Simulation summary

GaN, Re substitutional on Ga, charge +2, spin 1, about C3v symmetry, nucleus: Ga with 4 N at 1.93 to 2.03 Å, 3.27 Å from the atom with the most spin, mean of 3 alike; DD-PBE0 on HSE06 geometries (remark: the isotropic part lacks core polarization); isotropic hyperfine parameter a(⁶⁹Ga) 30.0 MHz; axial hyperfine coupling constant b of ⁶⁹Ga (with A∥ = a + 2b) 3.25 MHz
monoclinic Ga2O3, complex of a Ca substitutional on Ga and an In substitutional on Ga, charge +1, spin 1, on the Ga site with 6 O at a mean 2.00 Å and the Ga site with 6 O at a mean 2.00 Å, about C1 symmetry, nucleus: Ga with 4 O at 1.80 to 1.90 Å, 3.88 Å from the atom with the most spin; HSE06 hybrid DFT (remark: the isotropic part lacks core polarization); isotropic hyperfine parameter a(⁶⁹Ga) -38.6 MHz; axial hyperfine coupling constant b of ⁶⁹Ga (with A∥ = a + 2b) 0.96 MHz
GaAs, complex of Ga on the As site and an As monovacancy, charge 0, spin 1/2, about C1 symmetry, nucleus: Ga with 4 Ga at 2.41 to 2.58 Å, part of the defect and with the most spin; DD-PBE0 on HSE06 geometries (remark: the isotropic part lacks core polarization); isotropic hyperfine parameter a(⁶⁹Ga) -36.2 MHz; axial hyperfine coupling constant b of ⁶⁹Ga (with A∥ = a + 2b) 66.0 MHz